[HISS] amorphous InGaZnO4 with one O atom replaced by F, mean across sites (remark: a learned potential made the glass; not checked against measurements): O vacancy filling energy relative to ½F2 (q = 0 empty, q = +1 filled, E_F at the CBM, negative if exothermic) = -4.53 eV, O vacancy filling energy relative to ½F2 (q = +2 empty, q = +1 filled, E_F at the CBM, negative if exothermic) = -5.23 eV